Simulation summary

We ran r2SCAN+rVV10 on a free-standing (011) film of 8 cation layers cut from polar orthorhombic (Pca21) ZrO2 (polar axis c, with 1 H2O taken up on each face and 1 × (H⁺ taken off on the positive face and H⁺ added on the negative face) per 38 Å² cell) (remark: not checked against measurements; the bare film is only metastable) and found that its energy change from the bare film (per cell, taking up H2O, negative if favorable) is -4.485 eV.
We ran transition-state theory on rev-vdW-DF2//r2SCAN+rVV10 on the reaction O-H* + O-Fe(C5H5)* → (O)2Fe* + CpH (later ligand exchange; following O-H* + FeCp2 → O-Fe(C5H5)* + CpH; the grafted Fe is bonded to one O and one OH of the surface) on amorphous SiO₂ surface bearing 4.1 OH groups per nm² (surface supercell of 1.45 nm²) (remark: r2SCAN+rVV10 missed its lab check on barriers; a spin crossing wasn't calculated; a structure isn't fully relaxed; may be largely strain; one patch of a glass that a learned potential made; the path was followed in a higher electronic state) and found that its log10 of the rate constant of crossing the barrier in s⁻¹ (100 °C) is -2.1, its log10 of the rate constant of crossing the barrier in s⁻¹ (200 °C) is 0.9, its log10 of the rate constant of crossing the barrier in s⁻¹ (300 °C) is 2.9 and its log10 of the rate constant of crossing the barrier in s⁻¹ (400 °C) is 4.2.
When Er replacing Al in ordered In₀.₂₅Al₀.₇₅P in P4̄3m, no. 215 (atomically ordered alloy) is calculated with DD-RSH-CAM, the distance from the Er atom to its nearest neighbour, P (charge 0) is 2.67 Å and the displacement of the Er atom from the lattice site (charge 0) is 0.03 Å.
When a Ga atom (bonded to 4 O; 3.31 Å from the defect) at interstitial H (charge +1; as a hydroxyl; nearest metals Ga at 2.3 Å, Ga at 2.3 Å, Ga at 2.5 Å, Ga at 2.5 Å and Ga at 3.1 Å) in Ga₂O₃ with an amorphous structure is calculated with LAK on r2SCAN geometries (remark: such values missed their lab check; a learned potential made the glass), the quadrupole coupling C_Q of ⁷¹Ga is 14.7 MHz.
We ran LAK on r2SCAN geometries on GaP (F-43m) with Be on 6.25% of the Ga sites (1.5×10²¹ cm⁻³) (periodic array of neutral dopants, at the undoped r2SCAN lattice, no spin-orbit coupling) (remark: not checked against measurements) and found that its Fermi level below the valence band edge is 0.315 eV and its Fermi level below the conduction band edge is 2.561 eV.
We ran r²SCAN on Tc on Zn's site in wurtzite ZnO in P63mc (net spin 2 μB at charge +3 and 1 μB at charge +2) (remark: the spin is unsure; such barriers missed their lab check, and real ones can be far lower) and found that its classical capture barrier from the configuration-coordinate curves (hole capture at charge +2) is 0.00 eV.
When a Ga atom (bonded to 4 O; 3.26 Å from the defect) at an O vacancy holding one H (charge -1; as H on metal; the missing O was bonded to 2 Ga and 1 Zn; nearest metals Ga at 1.8 Å, Ga at 1.9 Å, Ga at 3.1 Å, Ga at 3.1 Å and Zn at 3.3 Å) in amorphous ternary oxide containing gallium and zinc in a mole ratio of 2 to 1 is calculated with HSE06 on r2SCAN geometries (remark: such values missed their lab check; a learned potential made the glass; metals trap two of the electrons; the sign means little, as η is near 1), the quadrupole coupling C_Q of ⁷¹Ga is 11.1 MHz.
We ran DD-PBE0 on HSE06 geometries on Y on Hf's site next to interstitial Li in monoclinic HfO2 in P21/c (charge -1, spin 1/2, about C1 symmetry, nucleus: Y with 7 O at 2.16 to 2.33 Å, part of the defect, 3.51 Å from the atom with the most spin) (remark: hardly checked against measurements for such a metal; this charge is never the stable one; the isotropic part lacks core polarization) and found that its isotropic ⁸⁹Y hyperfine coupling a is 0.11 MHz and its axial ⁸⁹Y hyperfine coupling b (A∥ = a + 2b) is -0.08 MHz.